When Y8As3PSe4 (R-3m, rhombohedral) is calculated with DFT-r2SCAN, the interband part of Im ε(ω) at a photon energy of 3 eV is 5.9 and the interband part of Im ε(ω) at a photon energy of 5 eV is 8.0.

We ran DFT-r2SCAN on Zn2Rh3Si (Cmmm, orthorhombic) and found that its interband part of Im ε(ω) at a photon energy of 3 eV is 13 and its interband part of Im ε(ω) at a photon energy of 5 eV is 5.1.

When Mg4YBa (F-43m, cubic) is calculated with DFT-r2SCAN, the interband part of Im ε(ω) at a photon energy of 0.5 eV is 75, the interband part of Im ε(ω) at a photon energy of 0.75 eV is 90, the interband part of Im ε(ω) at a photon energy of 1 eV is 32, the interband part of Im ε(ω) at a photon energy of 1.25 eV is 25, the interband part of Im ε(ω) at a photon energy of 1.5 eV is 12 and the interband part of Im ε(ω) at a photon energy of 2 eV is 7.2.

We ran DFT-r2SCAN on Ir3Fe5 (Cmmm, orthorhombic) and found that its interband part of Im ε(ω) at a photon energy of 3 eV is 21 and its interband part of Im ε(ω) at a photon energy of 5 eV is 8.9.

We ran DFT-r2SCAN on Mg4Pt2Au (R-3m) and found that its interband part of Im ε(ω) at a photon energy of 3 eV is 8.7 and its interband part of Im ε(ω) at a photon energy of 5 eV is 3.6.

We ran DFT-r2SCAN on ZrHfCS (P-3m1, trigonal) and found that its interband part of Im ε(ω) at a photon energy of 3 eV is 8.6 and its interband part of Im ε(ω) at a photon energy of 5 eV is 8.0.

We ran DFT-r2SCAN on InCu10La (Pmmm, orthorhombic) and found that its interband part of Im ε(ω) at a photon energy of 3 eV is 10 and its interband part of Im ε(ω) at a photon energy of 5 eV is 5.6.

We ran DFT-r2SCAN on PtRu5 (P-62m, hexagonal) and found that its interband part of Im ε(ω) at a photon energy of 3 eV is 34 and its interband part of Im ε(ω) at a photon energy of 5 eV is 7.8.

When IrRu5Tc2 (Amm2, orthorhombic) is calculated with DFT-r2SCAN, the interband part of Im ε(ω) at a photon energy of 0.5 eV is 160, the interband part of Im ε(ω) at a photon energy of 0.75 eV is 78, the interband part of Im ε(ω) at a photon energy of 1 eV is 45, the interband part of Im ε(ω) at a photon energy of 1.25 eV is 36, the interband part of Im ε(ω) at a photon energy of 1.5 eV is 37 and the interband part of Im ε(ω) at a photon energy of 2 eV is 49.

We ran DFT-r2SCAN on Ga2Zn2Ag4Mg (C2/m, monoclinic) and found that its interband part of Im ε(ω) at a photon energy of 0.5 eV is 89, its interband part of Im ε(ω) at a photon energy of 0.75 eV is 68, its interband part of Im ε(ω) at a photon energy of 1 eV is 55, its interband part of Im ε(ω) at a photon energy of 1.25 eV is 45, its interband part of Im ε(ω) at a photon energy of 1.5 eV is 37 and its interband part of Im ε(ω) at a photon energy of 2 eV is 24.

We ran DFT-r2SCAN on Ga4NiYb (Cmcm, orthorhombic) and found that its interband part of Im ε(ω) at a photon energy of 0.5 eV is 85, its interband part of Im ε(ω) at a photon energy of 0.75 eV is 74, its interband part of Im ε(ω) at a photon energy of 1 eV is 52, its interband part of Im ε(ω) at a photon energy of 1.25 eV is 40, its interband part of Im ε(ω) at a photon energy of 1.5 eV is 36 and its interband part of Im ε(ω) at a photon energy of 2 eV is 26.

When AuPdZr2 (P4/mmm, tetragonal) is calculated with DFT-r2SCAN, the interband part of Im ε(ω) at a photon energy of 3 eV is 6.7 and the interband part of Im ε(ω) at a photon energy of 5 eV is 6.5.

When Zr2NiAl3 (P63/mmc) is calculated with DFT-r2SCAN, the interband part of Im ε(ω) at a photon energy of 3 eV is 14 and the interband part of Im ε(ω) at a photon energy of 5 eV is 9.8.

We ran DFT-r2SCAN on RuPt3 (P4/mmm) and found that its interband part of Im ε(ω) at a photon energy of 3 eV is 15 and its interband part of Im ε(ω) at a photon energy of 5 eV is 4.7.

We ran DFT-r2SCAN on Bi2Au9Ca (P6_3/mmc, hexagonal) and found that its interband part of Im ε(ω) at a photon energy of 0.5 eV is 91, its interband part of Im ε(ω) at a photon energy of 0.75 eV is 70, its interband part of Im ε(ω) at a photon energy of 1 eV is 42, its interband part of Im ε(ω) at a photon energy of 1.25 eV is 30, its interband part of Im ε(ω) at a photon energy of 1.5 eV is 25 and its interband part of Im ε(ω) at a photon energy of 2 eV is 20.

When ZnPt4Y (F-43m, cubic) is calculated with DFT-r2SCAN, the interband part of Im ε(ω) at a photon energy of 3 eV is 12 and the interband part of Im ε(ω) at a photon energy of 5 eV is 7.6.